First-principles data

compound & space group & system & functional & remark & result \\
\hline
Cu & Fm-3m & free-standing 0.18 nm thick (100) film, 1 atomic layer, 300 K, current along [011] & PBEsol on rescaled r²SCAN geometries & not checked against measurements & ballistic conductance per width (Fermi level shifted by -0.2 eV) 3.24 G₀/nm; ballistic conductance per width (Fermi level shifted by -0.1 eV) 3.19 G₀/nm; ballistic conductance per width (Fermi level shifted by +0.1 eV) 3.27 G₀/nm; ballistic conductance per width (Fermi level shifted by +0.2 eV) 3.31 G₀/nm \\
NiAl (nickel monoaluminide) & Pm$\bar{3}$m & freestanding 1.21 nm thick membrane with (110) surface orientation, made, slab of 6 atomic layers, ordered N adlayer (8.6 atoms/nm²) on the top surface, 300 K, transport along [1$\bar{1}$0] & r2SCAN & not checked against measurements; the adsorbed layer is unstable against desorbing as molecules & ballistic conductance per width 8.24 G₀/nm; ballistic conductance per cross-sectional area 0.526 ×10¹⁵ S/m²; ratio to the bulk's ballistic conductance per area 0.511; ratio to the bulk's conductivity (at the same constant relaxation time) 0.279; ratio to the clean film's ballistic conductance (along the same crystal direction) 0.601 \\
RuAl (ruthenium aluminide) & Pm$\bar{3}$m & freestanding 1.04 nm thick membrane with (100) surface orientation, made, 7 atomic layers, Al-terminated on both sides, ordered O adlayer of 5.6 atoms/nm² on the top surface, T = 300 K, transport along [011] & r2SCAN & not checked against measurements & ballistic conductance per width 9.43 G₀/nm; ballistic conductance per cross-sectional area 0.700 ×10¹⁵ S/m²; ratio to the bulk's ballistic conductance per area 0.514; ratio to the bulk's conductivity (at the same constant relaxation time) 0.486; ratio to the clean film's ballistic conductance (along the same crystal direction) 0.941 \\
W (tungsten) & Im$\bar{3}$m & freestanding 0.67 nm thick membrane with (110) surface orientation, made, 3 atomic layers thick, [001] transport direction, T = 300 K & PBEsol + non-self-consistent spin-orbit coupling on rescaled r²SCAN geometries & not checked against measurements & ballistic conductance per width (Fermi level shifted by -0.2 eV) 13.1 G₀/nm; ballistic conductance per width (Fermi level shifted by -0.1 eV) 12.4 G₀/nm; ballistic conductance per width (Fermi level shifted by +0.1 eV) 9.87 G₀/nm; ballistic conductance per width (Fermi level shifted by +0.2 eV) 9.79 G₀/nm \\
Rh (rhodium metal) & Fm$\bar{3}$m & freestanding 0.44 nm thick membrane with (111) surface orientation, made, 2 atomic layers thick, [10$\bar{1}$] transport direction, T = 300 K & r2SCAN & not checked against measurements; the relaxation wasn't fully converged; magnetic here, unlike the bulk, perhaps spuriously; its moments are unsure; another spin state competes & ballistic conductance per width 11.4 G₀/nm; ballistic conductance per cross-sectional area 2.02 ×10¹⁵ S/m²; ratio to the bulk's ballistic conductance per area 0.872; ratio to the bulk's conductivity (at the same constant relaxation time) 0.671; share of the ballistic conductance in the majority spin channel 48 % \\
TiSi$_{2}$ (titanium disilicide) & Fddd & freestanding 1.07 nm thick membrane with (001) surface orientation, made, a shortest and c longest, 5 atomic planes, 5.1 ordered N adatoms per nm² on the top side, I ∥ [1$\bar{1}$0] at 300 K & RPBE on rescaled r²SCAN geometries & not checked against measurements & ballistic conductance per width (Fermi level shifted by -0.2 eV) 5.74 G₀/nm; ballistic conductance per width (Fermi level shifted by -0.1 eV) 4.90 G₀/nm; ballistic conductance per width (Fermi level shifted by +0.1 eV) 5.59 G₀/nm; ballistic conductance per width (Fermi level shifted by +0.2 eV) 6.18 G₀/nm \\
Al3Sc & Pm-3m & free-standing 4.01 nm thick (111) film, 17 atomic layers, 300 K, current along [10-1] & r2SCAN & not checked against measurements & ballistic conductance per width 21.4 G₀/nm; ballistic conductance per cross-sectional area 0.414 ×10¹⁵ S/m²; ratio to the bulk's ballistic conductance per area 0.724; ratio to the bulk's conductivity (at the same constant relaxation time) 0.505 \\
TaN & P-6m2 & free-standing 1.27 nm thick (10-10) film, 10 atomic layers, unlike faces with the top one Ta-terminated, 300 K, current along [0001] & PBEsol + non-self-consistent spin-orbit coupling on rescaled r²SCAN geometries & not checked against measurements; a slightly lower magnetic state may exist & ballistic conductance per width 5.96 G₀/nm; ballistic conductance per cross-sectional area 0.365 ×10¹⁵ S/m²; ratio to the bulk's ballistic conductance per area 24.5; ratio to the bulk's conductivity (at the same constant relaxation time) 18.2 \\
TaP (tantalum phosphide) & I4$_{1}$md & freestanding 0.57 nm thick membrane with (001) surface orientation, made, asymmetric slab of 4 atomic layers, Ta-terminated top surface, 300 K, transport along the higher-conductivity in-plane <100> direction & RPBE on rescaled r²SCAN geometries & not checked against measurements; functionals differ widely on its moments & ballistic conductance per width (Fermi level shifted by -0.2 eV) 5.28 G₀/nm; ballistic conductance per width (Fermi level shifted by -0.1 eV) 5.05 G₀/nm; ballistic conductance per width (Fermi level shifted by +0.1 eV) 4.23 G₀/nm; ballistic conductance per width (Fermi level shifted by +0.2 eV) 3.24 G₀/nm \\
Nb (niobium) & Im$\bar{3}$m & freestanding 3.05 nm thick membrane with (110) surface orientation, made, 13 atomic layers thick, [1$\bar{1}$$\bar{1}$] transport direction, T = 300 K & PBEsol on rescaled r²SCAN geometries & not checked against measurements & ballistic conductance per width 58.7 G₀/nm; ballistic conductance per cross-sectional area 1.51 ×10¹⁵ S/m²; ratio to the bulk's ballistic conductance per area 0.785; ratio to the bulk's conductivity (at the same constant relaxation time) 0.659 \\
TiSi (titanium monosilicide) & Pnma & freestanding 1.09 nm thick membrane with (010) surface orientation, made, 6 atomic layers thick, [001] transport direction, T = 300 K & RPBE on rescaled r²SCAN geometries & not checked against measurements & ballistic conductance per width 3.86 G₀/nm; ballistic conductance per cross-sectional area 0.272 ×10¹⁵ S/m²; ratio to the bulk's ballistic conductance per area 1.16; ratio to the bulk's conductivity (at the same constant relaxation time) 0.607 \\
CuAl$_{2}$ (copper dialuminide) & I4/mcm & freestanding 1.84 nm thick membrane with (110) surface orientation, made, [1$\bar{1}$$\bar{1}$] transport at 300 K, 17-atomic-layer slab with two Al-terminated surfaces, each cleaved 1.35 Å above the underlying Al layer & PBEsol on rescaled r²SCAN geometries & not checked against measurements & ballistic conductance per width (Fermi level shifted by -0.2 eV) 20.6 G₀/nm; ballistic conductance per width (Fermi level shifted by -0.1 eV) 20.0 G₀/nm; ballistic conductance per width (Fermi level shifted by +0.1 eV) 19.0 G₀/nm; ballistic conductance per width (Fermi level shifted by +0.2 eV) 17.9 G₀/nm \\
NiSi (nickel monosilicide) & Pnma & freestanding 1.17 nm thick membrane with (010) surface orientation, made, slab of 7 atomic layers, ordered H adlayer (3.5 atoms/nm²) on the top surface, 300 K, transport along [001] & r2SCAN & not checked against measurements & ballistic conductance per width (Fermi level shifted by -0.2 eV) 5.28 G₀/nm; ballistic conductance per width (Fermi level shifted by -0.1 eV) 5.56 G₀/nm; ballistic conductance per width (Fermi level shifted by +0.1 eV) 5.64 G₀/nm; ballistic conductance per width (Fermi level shifted by +0.2 eV) 4.90 G₀/nm \\
Ta (tantalum) & Im$\bar{3}$m & freestanding 1.17 nm thick membrane with (110) surface orientation, made, slab of 5 atomic layers, ordered N adlayer (6.5 atoms/nm²) on the top surface, 300 K, transport along [1$\bar{1}$$\bar{1}$] & RPBE on rescaled r²SCAN geometries & not checked against measurements & ballistic conductance per width 14.6 G₀/nm; ballistic conductance per cross-sectional area 0.961 ×10¹⁵ S/m²; ratio to the bulk's ballistic conductance per area 0.569; ratio to the bulk's conductivity (at the same constant relaxation time) 0.334; ratio to the clean film's ballistic conductance (along the same crystal direction) 0.786 \\
CoSi (cobalt monosilicide) & P2$_{1}$3 & freestanding 1.1 nm thick membrane with (100) surface orientation, made, thickness: 20 atomic layers, both terminations: Co/Si, cut 0.87 Å above the next Co/Si layer, top-face adsorbate: F (ordered, 5.2 atoms/nm²), T: 300 K, current: in-plane <100> axis of higher conductance & RPBE on rescaled r²SCAN geometries & not checked against measurements; functionals differ widely on its moments & ballistic conductance per width 3.27 G₀/nm; ballistic conductance per cross-sectional area 0.228 ×10¹⁵ S/m²; ratio to the bulk's ballistic conductance per area 3.02; ratio to the bulk's conductivity (at the same constant relaxation time) 2.08; share of the ballistic conductance in the majority spin channel 58 %; ratio to the clean film's ballistic conductance (along the same crystal direction) 0.784 \\
NiSi2 & Fm-3m & free-standing 1.71 nm thick (110) film, 9 atomic layers, 300 K, current along [001] & RPBE on rescaled r²SCAN geometries & not checked against measurements & ballistic conductance per width 12.2 G₀/nm; ballistic conductance per cross-sectional area 0.543 ×10¹⁵ S/m²; ratio to the bulk's ballistic conductance per area 0.955; ratio to the bulk's conductivity (at the same constant relaxation time) 0.754 \\
MoP (molybdenum phosphide) & P$\bar{6}$m2 & freestanding 4.93 nm thick membrane with (0001) surface orientation, made, 31 atomic layers, Mo-terminated on both sides, T = 300 K, transport along [11$\bar{2}$0] & r2SCAN & not checked against measurements & ballistic conductance per width (Fermi level shifted by -0.2 eV) 35.7 G₀/nm; ballistic conductance per width (Fermi level shifted by -0.1 eV) 36.9 G₀/nm; ballistic conductance per width (Fermi level shifted by +0.1 eV) 34.7 G₀/nm; ballistic conductance per width (Fermi level shifted by +0.2 eV) 34.3 G₀/nm \\
WC (tungsten carbide) & P$\bar{6}$m2 & freestanding 0.51 nm thick membrane with (10$\bar{1}$0) surface orientation, made, 4 atomic layers thick, inequivalent surfaces, C termination on top, current in the [0001] direction at 300 K & RPBE on rescaled r²SCAN geometries & not checked against measurements; functionals differ widely on its moments & ballistic conductance per width (Fermi level shifted by -0.2 eV) 7.16 G₀/nm; ballistic conductance per width (Fermi level shifted by -0.1 eV) 7.70 G₀/nm; ballistic conductance per width (Fermi level shifted by +0.1 eV) 7.74 G₀/nm; ballistic conductance per width (Fermi level shifted by +0.2 eV) 7.13 G₀/nm \\
Ir (iridium) & Fm$\bar{3}$m & freestanding 0.27 nm thick membrane with (110) surface orientation, made, 2 atomic layers thick, [1$\bar{1}$0] transport direction, T = 300 K & RPBE on rescaled r²SCAN geometries & not checked against measurements & ballistic conductance per width 6.49 G₀/nm; ballistic conductance per cross-sectional area 1.83 ×10¹⁵ S/m²; ratio to the bulk's ballistic conductance per area 0.918; ratio to the bulk's conductivity (at the same constant relaxation time) 0.827 \\
Ru (ruthenium) & P6$_{3}$/mmc & freestanding 1.17 nm thick membrane with (10$\bar{1}$0) surface orientation, made, [0001] transport at 300 K, ordered nitrogen adlayer of 8.7 atoms per nm² on top of a slab of 10 atomic layers, each face cut at a plane of ruthenium 0.78 Å above the next plane & RPBE on rescaled r²SCAN geometries & not checked against measurements; functionals differ widely on its moments & ballistic conductance per width (Fermi level shifted by -0.2 eV) 11.2 G₀/nm; ballistic conductance per width (Fermi level shifted by -0.1 eV) 11.8 G₀/nm; ballistic conductance per width (Fermi level shifted by +0.1 eV) 13.7 G₀/nm; ballistic conductance per width (Fermi level shifted by +0.2 eV) 13.6 G₀/nm \\
WSi2 & I4/mmm & free-standing 1.19 nm thick (101) film, 12 atomic layers, both faces Si-terminated and cut 0.99 Å above the next W layer, 300 K, current along [010] & r2SCAN & not checked against measurements & ballistic conductance per width 8.25 G₀/nm; ballistic conductance per cross-sectional area 0.538 ×10¹⁵ S/m²; ratio to the bulk's ballistic conductance per area 4.18; ratio to the bulk's conductivity (at the same constant relaxation time) 2.32 \\
Mo (molybdenum) & Im$\bar{3}$m & freestanding 0.45 nm thick membrane with (110) surface orientation, made, 2 atomic layers thick, [001] transport direction, T = 300 K & PBEsol + non-self-consistent spin-orbit coupling on rescaled r²SCAN geometries & not checked against measurements & ballistic conductance per width (Fermi level shifted by -0.2 eV) 10.8 G₀/nm; ballistic conductance per width (Fermi level shifted by -0.1 eV) 11.2 G₀/nm; ballistic conductance per width (Fermi level shifted by +0.1 eV) 11.4 G₀/nm; ballistic conductance per width (Fermi level shifted by +0.2 eV) 11.8 G₀/nm \\
NbAs (niobium arsenide) & I4$_{1}$md & freestanding 1.77 nm thick membrane with (001) surface orientation, made, asymmetric slab of 12 atomic layers, ordered F adlayer (8.3 atoms/nm²) on the Nb-terminated top surface, 300 K, transport along the lower-conductivity in-plane <100> direction & RPBE on rescaled r²SCAN geometries & not checked against measurements & ballistic conductance per width 4.22 G₀/nm; ballistic conductance per cross-sectional area 0.184 ×10¹⁵ S/m²; ratio to the bulk's ballistic conductance per area 3.43; ratio to the bulk's conductivity (at the same constant relaxation time) 2.21; ratio to the clean film's ballistic conductance (along the same crystal direction) 0.681 \\
RhAl (rhodium aluminide) & Pm$\bar{3}$m & freestanding 3.13 nm thick membrane with (100) surface orientation, made, 21 atomic layers, Al-terminated on both sides, T = 300 K, transport along [010] & PBEsol on rescaled r²SCAN geometries & not checked against measurements & ballistic conductance per width (Fermi level shifted by -0.2 eV) 18.0 G₀/nm; ballistic conductance per width (Fermi level shifted by -0.1 eV) 20.6 G₀/nm; ballistic conductance per width (Fermi level shifted by +0.1 eV) 24.6 G₀/nm; ballistic conductance per width (Fermi level shifted by +0.2 eV) 27.5 G₀/nm \\
Al (aluminum) & Fm$\bar{3}$m & freestanding 1.38 nm thick membrane with (111) surface orientation, made, 6 atomic layers thick, [1$\bar{2}$1] transport direction, T = 300 K & PBEsol on rescaled r²SCAN geometries & not checked against measurements & ballistic conductance per width 25.5 G₀/nm; ballistic conductance per cross-sectional area 1.42 ×10¹⁵ S/m²; ratio to the bulk's ballistic conductance per area 0.946; ratio to the bulk's conductivity (at the same constant relaxation time) 0.785 \\
Ni$_{2}$Si (dinickel silicide) & Pnma & freestanding 0.35 nm thick membrane with (001) surface orientation, made, 6 atomic planes, Ni termination top and bottom, bulk-truncated d$_{12}$(Ni–Si) = 0.64 Å, 300 K, I ∥ [010] & PBEsol on rescaled r²SCAN geometries & not checked against measurements & ballistic conductance per width (Fermi level shifted by -0.2 eV) 4.24 G₀/nm; ballistic conductance per width (Fermi level shifted by -0.1 eV) 5.48 G₀/nm; ballistic conductance per width (Fermi level shifted by +0.1 eV) 5.39 G₀/nm; ballistic conductance per width (Fermi level shifted by +0.2 eV) 5.37 G₀/nm \\
AlMo$_{3}$ & Pm$\bar{3}$n & freestanding 0.68 nm thick membrane with (100) surface orientation, made, 5 atomic layers thick, Al/Mo-terminated on both sides, at 300 K, current parallel to the better-conducting in-plane <100> axis & RPBE on rescaled r²SCAN geometries & not checked against measurements; functionals differ widely on its moments & ballistic conductance per width (Fermi level shifted by -0.2 eV) 8.42 G₀/nm; ballistic conductance per width (Fermi level shifted by -0.1 eV) 7.71 G₀/nm; ballistic conductance per width (Fermi level shifted by +0.1 eV) 7.70 G₀/nm; ballistic conductance per width (Fermi level shifted by +0.2 eV) 7.87 G₀/nm \\
AlIr & Pm$\bar{3}$m & freestanding 1.06 nm thick membrane with (110) surface orientation, made, 5 atomic layers thick, [1$\bar{1}$0] transport direction, T = 300 K & PBEsol on rescaled r²SCAN geometries & not checked against measurements & ballistic conductance per width (Fermi level shifted by -0.2 eV) 7.35 G₀/nm; ballistic conductance per width (Fermi level shifted by -0.1 eV) 7.33 G₀/nm; ballistic conductance per width (Fermi level shifted by +0.1 eV) 7.04 G₀/nm; ballistic conductance per width (Fermi level shifted by +0.2 eV) 6.29 G₀/nm \\
Pt & Fm-3m & free-standing 1.8 nm thick (110) film, 13 atomic layers, 300 K, current along [001] & PBEsol + non-self-consistent spin-orbit coupling & not checked against measurements & ballistic conductance per width 22.7 G₀/nm; ballistic conductance per cross-sectional area 0.977 ×10¹⁵ S/m²; ratio to the bulk's ballistic conductance per area 0.555; ratio to the bulk's conductivity (at the same constant relaxation time) 0.295 \\
Co (cobalt) & Fm$\bar{3}$m & freestanding 0.69 nm thick membrane with (100) surface orientation, made, 4 atomic layers thick, [011] transport direction, T = 300 K & r²SCAN on rescaled PBEsol geometries & not checked against measurements; a lower magnetic state may have been missed & ballistic conductance per width 12.3 G₀/nm; ballistic conductance per cross-sectional area 1.36 ×10¹⁵ S/m²; ratio to the bulk's ballistic conductance per area 1.05; ratio to the bulk's conductivity (at the same constant relaxation time) 0.987; share of the ballistic conductance in the majority spin channel 46 % \\